Calculated properties

Q: What does a mean-field microkinetic model on optB88-vdW//rev-vdW-DF2 (worse than guessing on published processes) give for thermal ALD of Ni on Ni(111) from NiCp2, then O3, then H2 (doses: 10 Pa for 2 s then 100 Pa for 10 s then 100 Pa for 10 s, with 5 s purges) (remark: this model missed its lab check; the model has no sink for the precursor's carbon, so any that stays limits growth; self-limited growth)?
A: The net Ni deposition per ALD cycle at 300 °C is 1.6 atoms/nm² and the net Ni deposition per ALD cycle at 400 °C is 1.7 atoms/nm².

Q: What does a mean-field microkinetic model on optB88-vdW//rev-vdW-DF2 (worse than guessing on published processes) give for thermal ALD of NiSi on Ni/Si-terminated NiSi(010) (axes b < a < c) from NiCp(NO), then Si2H6 (doses: 10 Pa for 2 s then 100 Pa for 10 s, with 5 s purges) (remark: this model missed its lab check; growth from the precursor alone may be false; the model has no sink for the precursor's carbon, so any that stays limits growth; no growth of NiSi, with solid Si3N4 favoured; that may be false, as this functional puts deposition too far uphill)?
A: The net Ni deposition per ALD cycle at 100 °C is 0.00 atoms/nm², the net Si deposition per ALD cycle at 100 °C is 0.00 atoms/nm², the net Ni deposition per ALD cycle at 200 °C is 0.00 atoms/nm², the net Si deposition per ALD cycle at 200 °C is 0.00 atoms/nm², the net Ni deposition per ALD cycle at 300 °C is 0.00 atoms/nm² and the net Si deposition per ALD cycle at 300 °C is 0.00 atoms/nm².